We ran DFT (r2SCAN) on HgInAsSe (R3m) ([11̄00]–[112̄0] shear strain: +1.12%) and found that its reflectance at 589 nm is 37.47 %, its refractive index at 589 nm is 3.741, its extinction coefficient at 589 nm is 1.206, its refractive index at 193 nm is 1.859 and its extinction coefficient at 193 nm is 1.872. When SrP₃ (strontium phosphide) (C2/m) is calculated with DFT (r2SCAN), the reflectance at 589 nm is 33.18 %, the refractive index at 589 nm is 3.634, the extinction coefficient at 589 nm is 0.527, the refractive index at 193 nm is 2.065 and the extinction coefficient at 193 nm is 2.299. We ran HLE17 on cubic lanthanum gallium oxide and found that its reflectance at 589 nm is 21.35 %, its refractive index at 589 nm is 2.717, its extinction coefficient at 589 nm is 0.031, its refractive index at 193 nm is 2.512 and its extinction coefficient at 193 nm is 0.475. We ran DFT (r2SCAN) on InB₄P₃As₂ (R3m) and found that its reflectance at 589 nm is 30.09 %, its refractive index at 589 nm is 2.602, its extinction coefficient at 589 nm is 1.383, its refractive index at 193 nm is 2.707 and its extinction coefficient at 193 nm is 2.780. We ran DFT (r2SCAN) on Sr2ZnAg4Ga3 (P-4m2) and found that its reflectance at 589 nm is 73.48 %, its refractive index at 589 nm is 1.369, its extinction coefficient at 589 nm is 3.878, its refractive index at 193 nm is 1.040 and its extinction coefficient at 193 nm is 1.605. We ran DFT (PBEsol) on PdTe₅ (palladium telluride) (C2/m) (biaxial ε_∥ = -1%, (001) plane) (remark: doubtful: it relaxed to a cell whose proportions differ from the given one's by over 8%) and found that its reflectance at 589 nm is 80.82 %, its refractive index at 589 nm is 1.753, its extinction coefficient at 589 nm is 5.383, its refractive index at 193 nm is 1.785 and its extinction coefficient at 193 nm is 1.654. We ran DFT (r2SCAN) on Pb₃Au₂Zn₂P₄ (lead gold zinc phosphide) (P3̄m1) ([112̄0]–[0001] shear strain: +3.6%) and found that its reflectance at 589 nm is 52.40 %, its refractive index at 589 nm is 4.365, its extinction coefficient at 589 nm is 2.810, its refractive index at 193 nm is 1.095 and its extinction coefficient at 193 nm is 2.059. We ran DFT (PBEsol) on Ba₂CdSeO₆ (Fm3̄m) and found that its reflectance at 589 nm is 15.18 %, its refractive index at 589 nm is 2.231, its extinction coefficient at 589 nm is 0.285, its refractive index at 193 nm is 2.732 and its extinction coefficient at 193 nm is 1.105.